Calculated properties

Q: What does r2SCAN give for trigonal SrMgAg2Al2 (space group P-3m1, #164)?
A: The ρλ figure of merit along the worst transport axis is 60.7 ×10⁻¹⁶ Ω m².

Task: estimate the r2SCAN result for Sr2Pd2Ge (space group Fdd2).
Answer: ρλ figure of merit along the worst transport axis 301 ×10⁻¹⁶ Ω m²

Task: estimate the r2SCAN result for hexagonal MnFeSi (space group P-62m, #189).
Answer: ρλ figure of merit along the worst transport axis 29.1 ×10⁻¹⁶ Ω m² and spin polarization of the current 69 %

Q: What does r2SCAN give for Ni2S (space group C2/c)?
A: The ρλ figure of merit along the worst transport axis is 15.9 ×10⁻¹⁶ Ω m².

Task: estimate the r2SCAN result for tetragonal MoPd3 (space group I4/mmm, #139).
Answer: ρλ figure of merit along the worst transport axis 22.4 ×10⁻¹⁶ Ω m² and spin polarization of the current 10 %

Q: What does r2SCAN give for rhombohedral DyAu3Al7 (space group R-3c, #167)?
A: The ρλ figure of merit along the worst transport axis is 65.6 ×10⁻¹⁶ Ω m².

Task: estimate the r2SCAN result for hexagonal Hf5ZnBi3 (space group P63/mcm, #193).
Answer: ρλ figure of merit along the worst transport axis 35.1 ×10⁻¹⁶ Ω m²

Q: What does r2SCAN give for rhombohedral Ca3YAl8 (space group R3m, #160)?
A: The ρλ figure of merit along the worst transport axis is 16.9 ×10⁻¹⁶ Ω m².

Task: estimate the r2SCAN result for orthorhombic Cu2IrS4 (space group Imma, #74).
Answer: ρλ figure of merit along the worst transport axis 36.4 ×10⁻¹⁶ Ω m²

Task: estimate the r2SCAN result for orthorhombic Ca3Pd5Al6 (space group Pmmn, #59).
Answer: ρλ figure of merit along the worst transport axis 45.0 ×10⁻¹⁶ Ω m²

Q: What does r2SCAN+U give for AgMnF5 (space group P-1)?
A: The ρλ figure of merit along the worst transport axis is 209 ×10⁻¹⁶ Ω m² and the spin polarization of the current is 100 %.

Task: estimate the r2SCAN result for orthorhombic Pd6Zn5As (space group Immm, #71).
Answer: ρλ figure of merit along the worst transport axis 24.8 ×10⁻¹⁶ Ω m²

Task: estimate the r2SCAN result for rhombohedral Ca3Pt8In (space group R3m, #160).
Answer: ρλ figure of merit along the worst transport axis 21.7 ×10⁻¹⁶ Ω m²

Task: estimate the r2SCAN result for orthorhombic CuMgSnS4 (space group Imma, #74).
Answer: ρλ figure of merit along the worst transport axis 29.9 ×10⁻¹⁶ Ω m²

Q: What does r2SCAN give for orthorhombic HfZrPdCu (space group Amm2, #38)?
A: The ρλ figure of merit along the worst transport axis is 21.8 ×10⁻¹⁶ Ω m².

Task: estimate the r2SCAN result for tetragonal Ba5GaSi2 (space group I4/mcm, #140).
Answer: ρλ figure of merit along the worst transport axis 106 ×10⁻¹⁶ Ω m² and spin polarization of the current 0.0 %

Task: estimate the r2SCAN result for orthorhombic CoZn5 (space group Cmmm, #65).
Answer: ρλ figure of merit along the worst transport axis 26.5 ×10⁻¹⁶ Ω m²

Task: estimate the r2SCAN result for tetragonal Mg4Ag15Ga (space group P4/mmm, #123).
Answer: ρλ figure of merit along the worst transport axis 10.7 ×10⁻¹⁶ Ω m²

Q: What does r2SCAN give for Sc2NiCu3 (space group R-3m)?
A: The ρλ figure of merit along the worst transport axis is 15.3 ×10⁻¹⁶ Ω m².

Task: estimate the r2SCAN result for monoclinic Ti5S2 (space group C2/c, #15).
Answer: ρλ figure of merit along the worst transport axis 36.0 ×10⁻¹⁶ Ω m²

Task: estimate the r2SCAN result for monoclinic Pd3Pt2In (space group P21/m, #11).
Answer: ρλ figure of merit along the worst transport axis 12.4 ×10⁻¹⁶ Ω m²

Task: estimate the r2SCAN result for Sr2LaIr9 (space group R-3m).
Answer: ρλ figure of merit along the worst transport axis 21.5 ×10⁻¹⁶ Ω m²

Q: What does r2SCAN give for orthorhombic Y6AuZn2 (space group Immm, #71)?
A: The ρλ figure of merit along the worst transport axis is 41.3 ×10⁻¹⁶ Ω m².

Q: What does r2SCAN give for Na2Ag3Cd (space group R-3m)?
A: The ρλ figure of merit along the worst transport axis is 21.1 ×10⁻¹⁶ Ω m².

Task: estimate the r2SCAN result for orthorhombic FeNiSi (space group Pnma, #62).
Answer: ρλ figure of merit along the worst transport axis 43.3 ×10⁻¹⁶ Ω m²

Q: What does r2SCAN give for La2PdAu (space group P21/m)?
A: The ρλ figure of merit along the worst transport axis is 17.1 ×10⁻¹⁶ Ω m².

Task: estimate the r2SCAN+rVV10 result for monoclinic La4IrPtI2 (space group P2/m, #10).
Answer: ρλ figure of merit along the worst transport axis 103 ×10⁻¹⁶ Ω m²

Q: What does r2SCAN give for monoclinic TiVAl (space group C2/m, #12)?
A: The ρλ figure of merit along the worst transport axis is 66.0 ×10⁻¹⁶ Ω m².

Task: estimate the r2SCAN+rVV10 result for monoclinic La3CTe2 (space group C2/c, #15).
Answer: ρλ figure of merit along the worst transport axis 41.8 ×10⁻¹⁶ Ω m²

Task: estimate the r2SCAN result for hexagonal Zr6NiAl2 (space group P-62m, #189).
Answer: ρλ figure of merit along the worst transport axis 24.2 ×10⁻¹⁶ Ω m²

Task: estimate the r2SCAN result for tetragonal V2Co9Zn (space group P4/mmm, #123).
Answer: ρλ figure of merit along the worst transport axis 22.0 ×10⁻¹⁶ Ω m² and spin polarization of the current -43 %

Q: What does r2SCAN give for orthorhombic ScCo2CP (space group Cmcm, #63)?
A: The ρλ figure of merit along the worst transport axis is 16.0 ×10⁻¹⁶ Ω m² and the spin polarization of the current is 3 %.